In-Ga-Zn oxide (amorphous, 3:2:1 metal atomic ratio), 9 non-hydroxyl O atoms (those within 4 Å of the defect) at interstitial H (charge -1; as a hydroxyl; nearest metals In at 2.4 Å, Zn at 2.4 Å, In at 2.5 Å, Ga at 2.6 Å and In at 3.1 Å)
functional: r²SCAN
remark: not checked against measurements; a learned potential made the glass; metals trap two of the electrons, and in HSE06 such forms are almost never as stable as charge +1; without the cell's charged background, about 0.2 eV higher per unit of positive charge
average defect-induced change in the initial-state O 1s binding energy of the same atoms: 0.10 eV

aqueous cleavage of the Si-As bond of SiF3-AsH2 (a cluster model of arsenic-doped silicon) by HF, 3 further explicit waters, etchant at 1 mol/L, an alternative to the lowest path found, associative path
functional: ωB97M-V/SMD//B3LYP-D4
remark: this method missed its lab check; a structure keeps a stray imaginary mode
activation free energy at 25 °C (largest rise from the reactants or any earlier minimum): 47.8 kJ/mol

protonolysis reaction SnCl4(g) + CH3SH(g) → Sn(CH3S)Cl3(g) + HCl(g)
functional: PBE0-D3(BJ)//ωB97X-D3(BJ)
ΔrH(298 K): 7.6 kJ/mol

non-crystalline SiO2 layer over a non-crystalline InGaZnO4 underlayer, added N atom (bonded to 1 O at 1.47 Å, 1 Si at 1.78 Å, 1 Zn at 1.91 Å and 1 In at 2.28 Å; 0.3 Å into the amorphous InGaZnO4 from the interface) at an O vacancy with added N (charge +1; 0.3 Å into the amorphous InGaZnO4 from the interface) in a stack
functional: HSE
remark: one small model of the interface; includes a wider rearrangement of the stack
ground-state IAO charge of N: -0.75 e

quartz (SiO2) (P3_221, #154), Ga dopant on a Si site paired with a Ge dopant on a Si site (Ga_Si–Ge_Si), charge +1, spin 1, about C1 symmetry, nucleus: Ge with 4 O at 1.70 to 1.83 Å, part of the defect, 1.83 Å from the atom with the most spin
functional: HSE
remark: the isotropic part lacks core polarization
smallest-magnitude principal value of the ⁷³Ge hyperfine tensor: 7.44 MHz
principal HFCC A(⁷³Ge), intermediate in magnitude: 7.69 MHz
germanium-73 hyperfine interaction along the principal axis of strongest coupling: 8.15 MHz

zinc-blende Si0.5Ge0.5, Sb dopant on a Si site paired with F in an interstitial position (Sb_Si–F_i), an ordered alloy, charge 0, Cs symmetry, local vibrational mode: the 3rd highest of 5 found about its light atoms, in a phonon gap
functional: RPBE at r2SCAN's lattice
remark: its lab check passed, but had no case like this; the defect has a further local mode, which wasn't calculated
harmonic mode frequency ω (64-site supercell, Brillouin zone sampled at one point): 270 cm⁻¹

pristine GaN(10-10), C atom (bonded to 2 H, C and Al, and to Ga of the surface) of intact adsorbed AlEt3, coverage 1.01 per nm²
functional: r2SCAN+rVV10
remark: at best metastable, as a reacted form is lower
internuclear distance of the carbon-hydrogen bond: 1.10 Å
C–C bond length: 1.54 Å
internuclear distance of the carbon-aluminum bond: 2.23 Å
length of the C-Ga bond to the substrate: 2.18 Å
height h above the top non-H atom of the adsorbate-free slab: 2.1 Å

ordered In0.25Al0.75P (P-43m, #215), Ba dopant on an In site (Ba_In), an ordered alloy
functional: HSE
remark: a charge may not be stable; a further charge may be stable; not checked against measurements
max. stable charge state q: 1 e

gas-phase protolysis Rh(hfac)(CO)2 + (CH3)2NNH2 → Rh(CH3N(CH3)NH)(CO)2 + Hhfac, Hhfac: hexafluoroacetylacetone (enol), hfac: hexafluoroacetylacetonate
functional: transition-state theory with Eckart tunneling on r2SCAN-D4//ωB97X-D3(BJ)
remark: the same calculation in ωB97M-V missed its lab check on rates; a lower saddle may exist; one step's saddle wasn't found in DFT
common logarithm of the high-pressure limiting rate coefficient in cm³ molecule⁻¹ s⁻¹ at 100 °C: -21.2
common logarithm of the high-pressure limiting rate coefficient in cm³ molecule⁻¹ s⁻¹ at 200 °C: -20.0
common logarithm of the high-pressure limiting rate coefficient in cm³ molecule⁻¹ s⁻¹ at 300 °C: -19.3
common logarithm of the high-pressure limiting rate coefficient in cm³ molecule⁻¹ s⁻¹ at 400 °C: -18.7

initially bare Si(100), with buckled dimers (p(2×2)), after adding 10.2 Cl per nm², one impact of a neutral 50 eV Ar atom, incident along the normal, aimed at a point 0.1 Å from the highest atom, which is Cl, on a line that passes 0.10 Å from Cl 1.0 Å above the top and 1.68 Å from Si at the top, slab at 0 K
functional: RPBE on r2SCAN geometries
remark: not checked against measurements; not converged with the k-mesh; a longer run might end differently; one trajectory, not a mean
lasting change in total energy on going from the undisturbed target and free incident particle to the relaxed target plus any departed particles at rest: 5.80 eV

Sr atom dissolved interstitially in amorphous SiBCN with 8% H content, charge 0, mean over cells' lowest sites
functional: PBEsol on r2SCAN geometries
remark: not checked against measurements; the glass is a bond-switching model; the guest binds to a flaw of the glass in some cells; the glass settled further in some cells; this method may prefer other sites
solution energy referenced to bulk Sr: -2.96 eV
solution energy relative to a free strontium atom: -4.77 eV

the aqueous cleavage of the Si-C bond of Si(OH)F2-CH2SiH3 (a cluster model of SiC or SiCO) by water (helped by NH3), 3 further explicit waters, etchant at 1 mol/L, associative path
functional: PBE0-D3(BJ)/SMD//B3LYP-D4
remark: this method missed its lab check
ΔG of the reactant complex vs. separated reactants (25 °C): -8.2 kJ/mol
ΔG_TS1 referenced to the separate reactants (Si–O bond making and H transfer, T = 25 °C): 41.2 kJ/mol
free energy of the adduct intermediate relative to the isolated reactants at 25 °C: -4.4 kJ/mol
ΔG_TS2 relative to the free reactants (Si-C breaking with H transfer, T = 25 °C): 124.1 kJ/mol
relative free energy of the product complex (PC) at 25 °C, with the sum of the isolated reactants set to zero: -84.3 kJ/mol

Al2SbAs (P-4m2), Ge on As's site, an ordered alloy
functional: r2SCAN+rVV10 with HSE06 band edges
remark: spin-orbit coupling matters here, and is left out; may be too deep; only probably shallow; this method missed its lab check
charge-state transition level (0/1-) referenced to the VBM: 0.12 eV
charge-state transition level (0/1-) under the CBM: 1.22 eV

amorphous In-Ga oxide (In:Ga = 1:1), O atom (neighbours Ga at 1.88 Å (which has 4 O), Ga at 1.91 Å (5 O), In at 2.16 Å (5 O)), defect-free, quenched sample 5, 1 eV broadening, energy scale calibrated to ZnO's measured peak
functional: r2SCAN with a full core hole
remark: not checked against measurements; a learned potential made the glass
peak absorption cross section at the oxygen K edge (1st peak out of 3): 1.15 Mb
O K-edge XAS peak cross-section (peak 2 of 3): 0.63 Mb
σ_abs at the 3rd of 3 O K-edge peaks: 0.57 Mb

zinc-blende CdTe (F-43m, #216), C dopant on a Cd site (C_Cd)
functional: HSE
remark: a charge may not be stable
0–0 transition energy for electron capture starting from charge state +1: 0.91 eV
lattice relaxation energy for electron capture by the +1 charge state: 0.28 eV
⟨ħω⟩ (e⁻ capture, initial q = +1): 16 meV
lower bound on the Huang–Rhys factor S for electron capture in charge state +1: 17.6
classical activation energy for non-radiative electron capture by a centre of charge +1: 0.35 eV
luminescence band maximum for radiative capture of an electron by the defect with charge +1: 0.63 eV

reaction MoF5* + Si* → MoF4* + SiF* on Si-terminated Mo5Si3(110)
functional: harmonic transition-state theory on RPBE//rev-vdW-DF2
remark: a much lower path may exist
log10 of the forward rate constant in site⁻¹ s⁻¹ at 200 °C and unit coverages: 1.3
log10 of the forward rate constant in site⁻¹ s⁻¹ at 300 °C and unit coverages: 3.4
log10 of the forward rate constant in site⁻¹ s⁻¹ at 400 °C and unit coverages: 5.0
log10 of the reverse reaction rate per site in s⁻¹ at unit coverages and 300 °C: -4.4

wurtzite BeO, Au dopant on a Be site (Au_Be)
functional: HSE
remark: spin-orbit coupling matters here, and is left out; less sure for a partly filled d or f shell; the host's gap may be too narrow
charge-state transition level (1-/3-) referenced to the VBM: 7.93 eV
charge-state transition level (1-/3-) under the CBM: 1.63 eV

monoclinic Ga2O3, Al dopant on a Ga site paired with a Li dopant on a Ga site (Al_Ga–Li_Ga), charge +1, spin 3/2, on the Ga site with 4 O at a mean 1.84 Å and the Ga site with 6 O at a mean 2.00 Å, about C1 symmetry
functional: DD-PBE0 on HSE06 geometries
remark: the ground state is unsure
net unpaired spin on all aluminum atoms combined: -0.01 electrons
net unpaired spin on all gallium atoms combined: -0.05 electrons
net unpaired spin on all lithium atoms combined: -0.01 electrons
net unpaired spin on all oxygen atoms combined: 3.06 electrons

Sb at an Pd site in a-Pd80Si20, mean over sites
functional: r²SCAN
remark: not checked against measurements; a learned potential made the glass; sites were chosen for an easy hop of the host's atom
ΔE‡ for the hop into a neighboring Pd vacancy: 0.29 eV

the reaction AlH3(N(CH3)3)* → AlH3* + N(CH3)3* on Al-terminated θ-CuAl2(001) precovered with 3.3 (Cp) per nm², 1.83 nm² cell
functional: rev-vdW-DF2
remark: this method missed its lab check on clean surfaces' barriers; the surface itself rearranges; an adsorbed state may be short-lived; the barrier may be far too high, as the path may not begin at the reactant's lowest pose; the saddle has no imaginary mode on a rigid slab; the layer rearranges into a higher form than its reference, and a lower one may exist; the search may have missed a lower arrangement of the layer
activation energy (Ea) relative to the adsorbed reactant state: 0.91 eV

monoclinic HfO2, S dopant on an O site paired with a Ti dopant on a Hf site (S_O–Ti_Hf), charge -2, spin 1, on the O site with 3 Hf at a mean 2.08 Å, about C1 symmetry, nucleus: Hf with 6 O at 2.02 to 2.29 Å and 1 S at 2.51 Å, 3.46 Å from the atom with the most spin
functional: r2SCAN on HSE06 geometries
remark: hardly checked against measurements for such a metal; the isotropic part lacks core polarization
A_iso(¹⁷⁷Hf): 9.75 MHz
dipolar ¹⁷⁷Hf hyperfine coupling constant T (A∥ = a_iso + 2T): 0.29 MHz

gaseous SnH(NMe2), name: (dimethylamido)hydridotin
functional: binary-encounter-Bethe (BEB) theory on Hartree-Fock orbitals with an ωB97M-V threshold
remark: this method missed its lab check
peak total electron-impact ionisation cross-section: 12.6 Å²

fluorine-terminated m-ZrO2(-111) with a F surface density of 18.0 nm⁻², ligand transfer F* + SiCl(CH3)3 → Cl* + SiF(CH3)3, which hands Cl to a top Zr atom (originally bonded to 5 F and 3 O), 1.33 nm² cell
functional: rev-vdW-DF2//r2SCAN+rVV10
remark: r2SCAN+rVV10 missed its lab check on barriers; a lower path may exist; other bonds change too; the product has a lower form; the starting site has a lower form; the surface is metastable, as it has a lower form
max_(i<j) (Ej − Ei) along the reaction path, including desorption: 1.29 eV

3C-GaP, Mg dopant on a Ga site paired with a Mg dopant on a Ga site (Mg_Ga–Mg_Ga), charge -1, spin 1/2, about C2v symmetry
functional: HSE
remark: probably depends on the cell's size
net unpaired spin on all gallium atoms combined: 0.03 electrons
net unpaired spin on all magnesium atoms combined: 0.06 electrons
net unpaired spin on all phosphorus atoms combined: 0.91 electrons

TiC (Fm-3m, #225), Cl bound to the Ti vacancy, Cl next to 5 Ti and 6 C, host C displaced off the lattice sites, including the vacancy's formation, Cl taken from HCl with release of H2, removed Ti referred to the pure element
functional: r²SCAN
remark: not checked against measurements
solution energy without ZPE correction: 6.94 eV
E_sol (with ZPE): 6.96 eV

surface reaction Si2H6(ads) → 2 SiH3(ads) on Co/Si-terminated CoSi(100) with 3.4 CO per nm² coadsorbed, 1.17 nm² cell
functional: rev-vdW-DF2
remark: not checked against measurements; it may split as it lands
ΔEr (each adsorbed species calculated separately): -0.43 eV

interstitial hydrogen near the interface between amorphous ZrO2 and the underlying amorphous Al2O3, 0.3 Å into the amorphous Al2O3 from interface 2, bonded to 1 O at charge +1, bonded to 2 Zr at charge -1
functional: r²SCAN
remark: one site in one model; the same calculation in HSE06 missed its lab check
+1/-1 trap level above the valence band edge of amorphous ZrO2: 2.76 eV

H-terminated InN(0001), reaction GeH4(g) + H* → GeH3* + H2(g) (exchange with a surface group; the molecule's H atom bonds to the surface group's H atom, and the rest of the molecule stays on the surface) at a surface In atom, H on three top atoms in four, 1.30 nm² cell
functional: transition-state theory on rev-vdW-DF2//r2SCAN+rVV10
remark: not checked against measurements
log rate (base 10, s⁻¹ per free site) with the gas at 1 Torr as the initial state, at 400 °C: 1.0
log rate (base 10, s⁻¹ per free site) with the gas at 1 Torr as the initial state, at 550 °C: 1.5
log rate (base 10, s⁻¹ per free site) with the gas at 1 Torr as the initial state, at 700 °C: 1.8
log10 k (s⁻¹) for barrier crossing from the adsorbed state, 400 °C: 6.4
log10 k (s⁻¹) for barrier crossing from the adsorbed state, 550 °C: 7.4
log10 k (s⁻¹) for barrier crossing from the adsorbed state, 700 °C: 8.0

HfZrO4 (Pc), Al on Zr's site next to Ga on Hf's site, polar orthorhombic phase, Hf and Zr in alternate (001) planes, charge -1, spin 1/2, about C1 symmetry, nucleus: O with 1 Zr at 2.02 Å and 2 Hf at 2.02 to 2.11 Å, 2.82 Å from the atom with the most spin
functional: HSE
remark: this charge is never the stable one
¹⁷O A-tensor eigenvalue of smallest magnitude: -0.40 MHz
oxygen-17 hyperfine interaction tensor eigenvalue with the middle absolute value: -0.51 MHz
largest-magnitude principal value of the ¹⁷O hyperfine tensor: -9.40 MHz
core correction A1c to the ¹⁷O Fermi-contact hyperfine coupling: 2.20 MHz

HF attack on a Zr(OH)3-OZr(OH)3 cluster representing ZrO2 with Zr–O bond rupture in aqueous medium, 6 further explicit waters, etchant at 1 mol/L, a path on which the metal first binds the new group
functional: ωB97M-V/C-PCM//B3LYP-D4
remark: this method missed its lab check; the change with temperature is unreliable; the vibrations don't confirm a saddle; the metal has fewer neighbors than in many solids, so may react far more easily than its film; the metal may hold too few waters; ωB97M-V's barriers on metals are below measured ones; forms with a further bridge, which can be much lower, were left out
log10 of the Eyring rate constant per bond (s⁻¹) at 80 °C and 1 M etchant: 2.8

the reaction Pt(CH3)3(Cp)* + H* → Pt(CH3)2(Cp)* + CH4* on Si-terminated PtSi(011) (axes b < a < c) precovered with 2.5 H per nm², 1.58 nm² cell
functional: harmonic transition-state theory on rev-vdW-DF2
remark: this method missed its lab check on clean surfaces' barriers; may be too fast, as any rise to the separated fragments isn't counted
log10 of the forward rate constant in site⁻¹ s⁻¹ at 200 °C and unit coverages: 2.3
log10 of the forward rate constant in site⁻¹ s⁻¹ at 300 °C and unit coverages: 4.0
log10 of the forward rate constant in site⁻¹ s⁻¹ at 400 °C and unit coverages: 5.3

In-Ga-Zn oxide (amorphous, 1:2:1 metal atomic ratio), O atom (of a hydroxyl; neighbours Ga at 1.93 Å (which has 5 O), Ga at 1.94 Å (4 O); H at 0.970 Å; 0.97 Å from the defect) at interstitial H (charge +1; as a hydroxyl; nearest metals Ga at 2.5 Å, Ga at 2.5 Å, Zn at 2.9 Å, In at 3.0 Å and In at 3.9 Å)
functional: r²SCAN
remark: not checked against measurements; a learned potential made the glass; without the cell's charged background, about 0.2 eV higher per unit of positive charge; with the core hole its sign may differ
O 1s binding energy shift in the initial-state approximation, relative to the O mean in the pristine film: 1.26 eV
defect-induced initial-state shift in the O 1s binding energy of the same atom: 1.16 eV